compound; symmetry; case; functional; V/N [Å^3/atom]
SrGaTaO5; C2/c, no. 15; -; DFT-PBEsol; 13.6
ZrTiGe2O8; Immm; -; WC; 10.7
Ti2ZnSn; I4/mmm, no. 139; -; mBEEF; 17.0
Cu3Hg2In3Te8; P-4; -; DFT-PBEsol; 30.8
Sc2SnSe; R-3m, no. 166; -; PET-OMat-S (machine-learned potential); 22.6
TiHfW2N4; Pmm2, no. 25; -; MACE-MPA-0 (machine-learned potential); 10.3
MgZn3Se4; Pm, no. 6; -; DFT-r2SCAN; 23.6
CrMo2Rh6Pt3; C2/m, no. 12; -; DFT-PBEsol; 14.0
Ru2CoAl4; R-3m, no. 166; -; PET-OMat-S (machine-learned potential); 14.5
K4GaBr5; I4, no. 79; (001)-plane biaxial strain: +1%; DFT-r2SCAN; 35.9
Li2AcGaSe3S; Cm, no. 8; -; SCAN+rVV10; 22.9
Hg5Se3Te2; R3m, no. 160; -; MACE-MPA-0 (machine-learned potential); 33.5